Simulation summary

Within r2SCAN, Ta at the bcc Mo Σ11 (113)[1-10] symmetric tilt boundary (most stable site, solute coverage of 1 atom per 0.99 nm²) is found to have a shortest Ta-Mo distance from the solute of 2.71 Å, a Bader charge of the Ta solute of 0.84 e and a Voronoi volume of the Ta solute of 20.1 Å³.